Calculated properties

| Formula | Space group | System | Method | Remark | Result |
|---|---|---|---|---|---|
| SrSiV2O8 | P-3 | (10-10) surface, 9.2 Å film | DFT-PBEsol | - | mean distance to the closest neighbouring atom 1.733 Å; z_max − z_min of the slab's atomic positions 11.25 Å; shortest interatomic distance 1.576 Å |
| BaCu2P2(1 0 0) surface | I4/mmm | 7.9 Å slab | r2SCAN+SOC | doubtful | average DOS within approximately ±0.2 eV of the Fermi level 0.487 states/eV per atom |